Within hybrid DFT (HSE06), a Ga dangling bond with three N back-bonds plus an added O atom near the interface between Al2O3 and Al0.25Ga0.75N(0001) (Al2O3/Al0.25Ga0.75N interface 1, gallium-polar (0001) orientation of the Al0.25Ga0.75N, 0.8 Å into the Al0.25Ga0.75N) (remark: one site in one model; the site was built around H, so may be tight; a lower structure may be missing; the passivant also bonds to other atoms; not checked against measurements) is found to have a dissociation energy for release of a free O atom, defect charge q = +1 in both initial and final states of 1.94 eV, a dissociation energy for release of a free O atom, defect charge q = 0 in both initial and final states of 4.06 eV, a dissociation energy for release of a free O atom, defect charge q = -1 in both initial and final states of 6.45 eV, a binding energy with respect to free atomic oxygen (positive if favorable) for a Fermi level at the Al0.25Ga0.75N valence band edge of 1.94 eV, a binding energy relative to an isolated O atom with the Fermi level at midgap of Al0.25Ga0.75N (positive = bound) of 3.75 eV and a BE w.r.t. free O atom (positive = bound, E_F at Al0.25Ga0.75N CB edge) of 6.45 eV.
an N vacancy with added O near the interface of Al2SiO5 on GaN(0001) (1.5 Å into the GaN from interface 1, the Ga face, (0001), of GaN against Al2SiO5) was studied in hybrid DFT (HSE06) (remark: one site in one model; the defect moves or rebonds away from this site; includes a wider rearrangement of the stack; not checked against measurements), where its binding energy with respect to free atomic oxygen (positive if favorable) for a Fermi level at the GaN valence band edge equals 2.49 eV and its binding energy relative to an isolated O atom with the Fermi level at midgap of GaN (positive = bound) equals 5.70 eV.
the O-decorated N vacancy close to the interface of Si2N2O on Si(001) (z = 0.2 Å into Si, with z = 0 at interface 1) was studied in hybrid DFT (HSE06) (remark: one site in one model; includes a wider rearrangement of the stack; not checked against measurements), where its dissociation energy for release of a free O atom, defect charge q = -1 in both initial and final states equals 7.36 eV.
Within DFT (r2SCAN), a C dangling bond (backed by three C, a C on a Si site of the top layer) with added O near the interface of SiO2 on the polar faces of 4H-SiC (model 4) (4H-SiC(0001) Si-face/SiO2, interface no. 1, 1.1 Å on the semiconductor side) (remark: one site in one model; the site was built around H, so may be tight; a lower structure may be missing; the passivant also bonds to other atoms; the defect moves or rebonds away from this site; not checked against measurements) is found to have a dissociation energy for release of a free O atom, defect charge q = +1 in both initial and final states of 4.15 eV and an energy gained on binding a free O atom with the Fermi level at the top of the 4H-SiC valence band of 4.15 eV.